Crystal  Symmetry  Case  Method  Remark  Result  experiment
ZrSiC2  P3m1  +3% uniaxial strain along [1-100]  DFT (PBE)  without LO-TO splitting  highest Γ-point phonon frequency 822 cm-1  -
ordered Ga₀.₅In₁.₅O₃  R3, #146  -  DFT-LDA  -  theoretical bandgap energy 1.5 eV  -
CsCl-type TiZn  -  -  PET-OMat-S (machine-learned potential)  without LO-TO splitting  highest Γ-point phonon frequency 225 cm-1  -
TiReGe  P-62m, #189  under uniaxial strain of +1% in the [11-20] direction  SevenNet-0 (machine-learned potential)  -  total energy per atom referenced to zero strain 0.456 meV atom⁻¹; σ (uniaxial, tension positive) 0.975 GPa  -
Pt₂CoNiSi₄  Pm, #6  -  DFT (PBE)  -  formation energy from the elements -0.6 eV/atom  -
PbTiO3  R3m  on the lattice of BaTiO3  GW (G0W0 from PBE)  -  theoretical bandgap energy 4.2 eV  -
Ti₄Al₂CN  P-3m1, #164  (0001) biaxial strain, ε = +0.75%  DFT (PBEsol)  -  mean atomic volume 13 Å³ per atom  -
wurtzite aluminum nitride  -  (0001) biaxial strain, ε = -0.5%  DFT (PBEsol)  -  out-of-plane strain ε⊥ for the (0001) orientation 0.295 %  -
Zn₄Ga₂O₇  P6₃/mmc, #194  -  DFT (PBEsol)  -  formation energy from the elements -1.6 eV/atom  -
palladium  Fm-3m, #225  -  optB88-vdW  -  C44 71.72 GPa; polycrystalline Poisson's ratio ν (Hill average) 0.375; longitudinal wave speed cL in a polycrystal 4.511 km/s; aggregate shear-wave velocity VS 2.020 km/s; Debye temperature from elastic constants 272.5 K  C44 71.7 GPa (fcc, 298 K), Poisson's ratio 0.38 (polycrystalline average), longitudinal speed of sound 4.68 km/s, transverse speed of sound 1900 m/s, or 1.9 km/s (fcc), Debye temperature 275 K (fcc, calorimetric, approximate)
Ti₄CN₃  Cmmm, #65  (100) biaxial strain, ε = +1%  AM05  -  DOS within ~0.2 eV of EF 0.361 states/eV per atom; total energy per atom referenced to zero strain 3.828 meV atom⁻¹; average in-plane normal stress (+ tensile, − compressive) 6.035 GPa  -
In2GaAlO6  Cm  -  LAK  doubtful: it includes the strain energy of another functional's geometry  formation energy from the elements -2.2 eV/atom  -
AuAlCl4  R-3m  -  rVV10  -  mean atomic volume 22 Å³ per atom  -
ordered Mg₀.₂₅Zn₀.₇₅O  Cm, #8  under uniaxial strain of -1% in the [001] direction  SevenNet-l3i5 (machine-learned potential)  -  total energy per atom referenced to zero strain 0.429 meV atom⁻¹; σ (uniaxial, tension positive) -1.103 GPa  -
ordered Hf₀.₅Zr₀.₅Se₂  -  two-dimensional (2D) nanosheet, biaxial in-plane strain ε = +2%  PET-MAD-S 1.6 (machine-learned potential)  -  total energy per atom referenced to zero strain 7.972 meV atom⁻¹; mean in-plane stress (σxx + σyy)/2 (negative in compression) 1.473 N/m  -
rock-salt mercury sulfide  Fm-3m, #225  -  DFT (PBE)  -  unit-cell edge length a 5.576 Å; mass per unit volume 8.914 g/cc; average nearest-neighbour interatomic distance 2.788 Å; shortest Hg–neighbor distance in the first coordination shell 2.788 Å; maximum distance from Hg to its first-shell neighbors 2.788 Å  HgS (cinnabar, P3121): density 8.1 g/cm³